Simulation summary

When the (100) surface plane of Ba2 Cd2 Cu2 S5 (space group C2/m, no. 12) (film 19.9 angstroms in thickness) is calculated with optB88-vdW, the electron affinity is 2.9 eV.
When the (100) surface plane of Ba1 F1 La1 S2 (space group P4/nmm, no. 129) (film 4.2 angstroms in thickness) is calculated with PBEsol, the electron affinity is 3.2 eV.
We ran SG4 on the (100) surface plane of Br1 Cl6 Cs2 Cu1 (space group I4/mmm, no. 139) (film 15.0 angstroms in thickness) and found that its electron affinity is 5.8 eV.
We ran r2SCAN on the (100) surface plane of Cs4 H1 I1 Te1 (space group I4mm, no. 107) (film 8.5 angstroms in thickness) and found that its electron affinity is 1.5 eV.
When a 2D sheet of In1 Nb1 O3 is calculated with r2SCAN, the electron affinity is 3.2 eV.
When the (010) surface of CsNa2F3 (space group Immm) (6.9 Å film) is calculated with HSE12s, the electron affinity is 0.9 eV.
We ran r²SCAN+D3(BJ) on a 2D sheet of Bi2 S3 Sb4 Te6 (space group Cm, no. 8) (layer count 1) (remark: doubtful) and found that its electron affinity is 4.5 eV.
When the (101) surface plane of Ca1 Cl3 Rb1 (space group P4/mbm, no. 127) (film 6.5 angstroms in thickness) is calculated with HSE12, the electron affinity is 1.1 eV.
We ran r2SCAN on the (11-20) surface of InSnBr3 (space group R3c) (4.0 Å film) and found that its electron affinity is 2.7 eV.
We ran LDA on the (010) surface plane of K2 Pb1 Se4 Sn2 (space group C2/m, no. 12) (film 8.3 angstroms in thickness) and found that its electron affinity is 2.7 eV.
When the (110) surface plane of O1 Sr2 Te1 (space group Cmcm, no. 63) (film 12.2 angstroms in thickness) is calculated with SCAN, the electron affinity is 2.4 eV.
When the (100) surface plane of Cd2 S5 Zn3 (space group C2, no. 5) (film 17.6 angstroms in thickness) is calculated with PBEsol+D3(BJ), the electron affinity is 4.6 eV.
When the (100) surface plane of Cd1 Li1 P1 Se4 (space group I-4, no. 82) (film 15.4 angstroms in thickness) is calculated with rVV10, the electron affinity is 4.0 eV.
When the (100) surface of Ca2HfO4 (space group Pbam) (14.2 Å film) is calculated with HSE06, the electron affinity is 3.0 eV.
When the (001) surface plane of Ag1 Se2 Y1 (space group P-421m, no. 113) (film 8.6 angstroms in thickness) is calculated with HSE06, the electron affinity is 3.3 eV.
We ran optPBE-vdW on the (010) surface plane of Al2 As1 In2 Sb3 (space group P1, no. 1) (film 4.4 angstroms in thickness) and found that its electron affinity is 3.8 eV.
We ran optB88-vdW on the (001) surface of Sr2CuP2O8 (space group C2/m) (6.3 Å film) (remark: not the ground state) and found that its electron affinity is 5.0 eV.
We ran r²SCAN+SOC on the (100) surface plane of Cd1 Cs1 In1 P2 (space group C2/m, no. 12) (film 13.7 angstroms in thickness) and found that its electron affinity is 2.6 eV.
When the (110) surface plane of Ba1 K1 Sb1 (space group F-43m, no. 216) (film 11.5 angstroms in thickness) is calculated with LDA, the electron affinity is 2.5 eV.
When Br_Cl in a sheet of Cl1 O1 Tl1 (1/8 substitution) is calculated with HSEsol (remark: doubtful), the electron affinity is 6.1 eV.
We ran PBEsol on the (11-20) surface plane of F6 K1 P1 (space group R-3, no. 148) (film 11.0 angstroms in thickness) and found that its electron affinity is 1.9 eV.
We ran HSE06 on the (010) surface plane of Pb4 S1 Se1 Te2 (space group C2/m, no. 12) (film 8.8 angstroms in thickness) and found that its electron affinity is 3.4 eV.
When a sheet of MgSn4ZnO6 (space group Cm) (2 layers) is calculated with rVV10 (remark: doubtful), the electron affinity is 3.5 eV.
We ran r2SCAN on the (11-20) surface plane of Fr1 H3 K2 (space group P-3m1, no. 164) (film 8.3 angstroms in thickness) and found that its electron affinity is 0.6 eV.